Simulation summary

orthorhombic In2 Mg2 Zn1 (space group Amm2, No. 38); r2SCAN meta-GGA; width of the hyperbolic frequency range 0.00 eV; avg. Im ε_inter for λ from 800 to 2500 nm 40
monoclinic N10 Sc5 Zr4 (space group C2/m, No. 12); r2SCAN meta-GGA; width of the hyperbolic frequency range 0.00 eV; avg. Im ε_inter for λ from 800 to 2500 nm 3.5
rhombohedral Ag1 Al2 Zn1 (space group R-3m, No. 166); r2SCAN meta-GGA; width of the hyperbolic frequency range 0.00 eV; avg. Im ε_inter for λ from 800 to 2500 nm 66
monoclinic Au4 In1 Sc1 (space group C2/m, No. 12); r2SCAN meta-GGA; width of the hyperbolic frequency range 0.00 eV; avg. Im ε_inter for λ from 800 to 2500 nm 32
orthorhombic ordered In0.5Ga1.5Sn (space group Cmcm, No. 63); r2SCAN meta-GGA; width of the hyperbolic frequency range 0.00 eV; avg. Im ε_inter for λ from 800 to 2500 nm 61
trigonal Al2 Au2 Y1 Zn1 (space group P-3m1, No. 164); r2SCAN meta-GGA; width of the hyperbolic frequency range 0.00 eV; avg. Im ε_inter for λ from 800 to 2500 nm 30
monoclinic Au1 Mg11 Sr1 (space group C2/m, No. 12); r2SCAN meta-GGA; width of the hyperbolic frequency range 0.00 eV; avg. Im ε_inter for λ from 800 to 2500 nm 55
AgZn6Ga8 (space group R-3); r2SCAN meta-GGA; width of the hyperbolic frequency range 0.00 eV; avg. Im ε_inter for λ from 800 to 2500 nm 93
Nb8Al (space group Fmmm); r2SCAN meta-GGA; width of the hyperbolic frequency range 0.00 eV; avg. Im ε_inter for λ from 800 to 2500 nm 84
monoclinic Ga5 La5 Zn2 (space group C2/m, No. 12); r2SCAN meta-GGA; width of the hyperbolic frequency range 0.00 eV; avg. Im ε_inter for λ from 800 to 2500 nm 40
hexagonal Ca1 Ir2 Zn3 (space group P6/mmm, No. 191); r2SCAN meta-GGA; width of the hyperbolic frequency range 0.15 eV; avg. Im ε_inter for λ from 800 to 2500 nm 28
monoclinic Nb4 Ta1 Ti1 (space group C2/m, No. 12); r2SCAN meta-GGA; width of the hyperbolic frequency range 0.00 eV; avg. Im ε_inter for λ from 800 to 2500 nm 38
rhombohedral Fe1 Pd3 (space group R-3m, No. 166); r2SCAN meta-GGA; width of the hyperbolic frequency range 0.00 eV; avg. Im ε_inter for λ from 800 to 2500 nm 39
monoclinic Ni2 Pt2 V1 (space group C2/m, No. 12); r2SCAN meta-GGA; width of the hyperbolic frequency range 0.00 eV; avg. Im ε_inter for λ from 800 to 2500 nm 60
hexagonal Pd6 Sb4 Sr1 (space group P-6m2, No. 187); r2SCAN meta-GGA; width of the hyperbolic frequency range 0.00 eV; avg. Im ε_inter for λ from 800 to 2500 nm 41
orthorhombic B2 Ni3 Ta2 (space group Cmmm, No. 65); r2SCAN meta-GGA; width of the hyperbolic frequency range 0.00 eV; avg. Im ε_inter for λ from 800 to 2500 nm 45